First-principles data

PBEsol gives the (11-20) surface plane of Cr<sub>2</sub>WP<sub>3</sub> (space group P-6m2, No. 187) (6.2 Å film) (remark: doubtful) a mean nearest-neighbour distance of 2.278 Å, a slab thickness d between the centres of the outermost atoms of 5.033 Å and a shortest nearest-neighbor distance of 2.209 Å.